Simulation summary

the CrZn2Te3(010) surface [#44] (6.6 Å film) was studied in PBE, where its electron work function equals 4.88 eV.
Within SevenNet-0 (machine-learned potential), Au(Rh) in RhAl3 [#123] (1 in 8) is found to have an energy of substitution of 1.52 eV.
Within PW91, Sr2OsH6 [#225] is found to have a mean atomic volume of 12.4 Å^3/atom.
the manganese metal(001) surface [#225] (7.0 Å film) was studied in LDA (remark: doubtful: it includes the strain energy of another functional's geometry), where its surface energy equals 3.93 J/m².